Computed values

compound  space group  case  functional  remark  surface energy [J/m²]
LaPd$_{2}$Sb$_{2}$  P4/nmm  (100)-oriented surface, 6.9-Å-thick slab  DFT (r2SCAN)  doubtful: it includes the strain energy of another functional's geometry  0.8
TiHfCN  R3m  (11$\bar{2}$0)-oriented surface, 9.5-Å-thick slab  DFT (PBE)  -  3.1